an NbOI2-type monolayer of NbOBr2, at +2% biaxial strain, relaxed from a polar start / r2SCAN+rVV10 (remark: not checked against measurements) / lattice constant along the metal-oxygen chain axis 3.947 Å / lattice constant along the halogen-bridged axis 7.139 Å / height difference h between the uppermost and lowermost atomic planes 4.17 Å / metal dimerization (long minus short metal-metal distance across the halogen bridges) 1.044 Å / 2D in-plane polarisation 183 pC/m / Z_eff per metal atom over its polar displacement 9.1 e